Calculated properties

Crystal & System & Method & Remark & Result \\
\hline
polar orthorhombic (Pca21) ZrO2 with N on 3.12% of the anion sites and compensating vacancies on 1.56% of the O sites & clamped to the polar phase's (001) plane at -2% biaxial strain, in its own lowest orientation, Zr32O61N2 cell & r2SCAN+rVV10 & - & cell volume normalised by the number of cation sites 33.88 Å3; σ∥ (mean in-plane stress, tensile positive) -1.5 GPa \\
N2H4* → 2 NH2* on PF3-precovered Mo(110) (3.6 PF3/nm²) & in-plane cell area 1.12 nm² & rev-vdW-DF2 & this method missed its lab check on clean surfaces' barriers & intrinsic activation energy of the surface step, from the adsorbed reactant 0.42 eV; reverse activation barrier from the separately adsorbed products 2.72 eV; transition-state destabilisation relative to the clean surface, both energies referenced to the gas (positive = less stable) -0.52 eV \\